Calculations on the reaction Hf(NMe2)4 → HfC8H24N4(H)* (in which the surface's O-H bond parts, with what it took from the surface in brackets; Hf(NMe2)4 = tetrakis(dimethylamido)hafnium) at a full inhibitor layer of chlorotrimethylsilane (bound by SiMe3Cl + H* → SiC3H9* + HCl; 2.5 per nm²), less one molecule per cell, on a-HfO2 slab with 6.7 surface OH per nm² (1.19 nm² supercell) with r2SCAN+rVV10 (remark: one patch of a glass that a learned potential made) yield a reacting N-H distance at the transition state of 1.33 Å and a reacting O-H distance at the transition state of 1.20 Å.